Calculated properties

Task: estimate the harmonic transition-state theory on r2SCAN+rVV10//rev-vdW-DF2 result for CH₂CH(C)C(CCH)CHC* → CH₂CHC(CCH)CHC* + C* on Ru(101̄5) (remark: the same calculation in rev-vdW-DF2 missed its lab check on barriers).
Answer: log10 of the forward rate constant in s⁻¹ (200 °C) 6.7, log10 of the forward rate constant in s⁻¹ (300 °C) 7.9, log10 of the forward rate constant in s⁻¹ (400 °C) 8.8 and log10 of the backward rate constant in s⁻¹ (300 °C, per site at unit coverages) -2.6

Q: What does harmonic transition-state theory on r2SCAN+rVV10//rev-vdW-DF2 give for the reaction CH3CH2C(O)CHCCC* → CH3CHC(O)CHCCC* + H* on Ir(211) (remark: the same calculation in rev-vdW-DF2 missed its lab check on barriers)?
A: The log10 of the forward rate constant in s⁻¹ (200 °C) is 8.1, the log10 of the forward rate constant in s⁻¹ (300 °C) is 8.8, the log10 of the forward rate constant in s⁻¹ (400 °C) is 9.3 and the log10 of the backward rate constant in s⁻¹ (300 °C, per site at unit coverages) is 2.3.

Task: estimate the harmonic transition-state theory on rev-vdW-DF2 result for the reaction SiH3Br* → SiH3* + Br* on Mo(110) (remark: this method missed its lab check on barriers; it probably has a faster way to split; no saddle, as the path falls straight to the products).
Answer: log10 of the forward rate constant in s⁻¹ (200 °C) 11.5, log10 of the forward rate constant in s⁻¹ (300 °C) 11.7, log10 of the forward rate constant in s⁻¹ (400 °C) 11.8, log10 of the backward rate constant in s⁻¹ (300 °C, per site at unit coverages) 1.2 and log10 of the reaction probability per collision from the gas (300 °C) 0.0

Task: estimate the harmonic transition-state theory on optB88-vdW//rev-vdW-DF2 result for the reaction CH3C(CH3)CH3* → CH3C(CH2)CH3* + H* on Mo/N-terminated β-Mo2N(001) (remark: the same calculation in rev-vdW-DF2 missed its lab check on barriers).
Answer: log10 of the forward rate constant in s⁻¹ (200 °C) 9.4, log10 of the forward rate constant in s⁻¹ (300 °C) 10.1, log10 of the forward rate constant in s⁻¹ (400 °C) 10.6 and log10 of the backward rate constant in s⁻¹ (300 °C, per site at unit coverages) 6.2

Q: What does harmonic transition-state theory on optB88-vdW//rev-vdW-DF2 give for the NH(a) → H(a) + N(a) dissociation step on the Rh(211) facet (remark: the same calculation in rev-vdW-DF2 missed its lab check on barriers)?
A: The log10 of the forward rate constant in s⁻¹ (200 °C) is 2.9, the log10 of the forward rate constant in s⁻¹ (300 °C) is 4.7, the log10 of the forward rate constant in s⁻¹ (400 °C) is 6.0 and the log10 of the backward rate constant in s⁻¹ (300 °C, per site at unit coverages) is 2.7.

Q: What does harmonic transition-state theory on r2SCAN+rVV10//rev-vdW-DF2 give for the RuAl(100) surface reaction AlH(N(CH₃)₃) → AlH + N(CH₃)₃ (Al termination, all species adsorbed) (remark: the same calculation in rev-vdW-DF2 missed its lab check on barriers; no saddle was found on the path)?
A: The log10 of the forward rate constant in s⁻¹ (200 °C) is 10.3, the log10 of the forward rate constant in s⁻¹ (300 °C) is 11.1, the log10 of the forward rate constant in s⁻¹ (400 °C) is 11.6 and the log10 of the backward rate constant in s⁻¹ (300 °C, per site at unit coverages) is 9.1.

Task: estimate the harmonic transition-state theory on rev-vdW-DF2 result for the reaction Cu(acac)* → Cu* + acac* on Cu(111) (acac: acetylacetonate) (remark: this method missed its lab check on barriers).
Answer: log10 of the forward rate constant in s⁻¹ (200 °C) 5.7, log10 of the forward rate constant in s⁻¹ (300 °C) 6.9, log10 of the forward rate constant in s⁻¹ (400 °C) 7.8 and log10 of the backward rate constant in s⁻¹ (300 °C, per site at unit coverages) 11.5

Task: estimate the harmonic transition-state theory on RPBE//rev-vdW-DF2 result for H atom transfer from adsorbed SiH₂Br to the Si-terminated C54-TiSi₂(111) surface, leaving SiHBr*.
Answer: log10 of the forward rate constant in s⁻¹ (200 °C) 11.0, log10 of the forward rate constant in s⁻¹ (300 °C) 11.3, log10 of the forward rate constant in s⁻¹ (400 °C) 11.5 and log10 of the backward rate constant in s⁻¹ (300 °C, per site at unit coverages) 9.5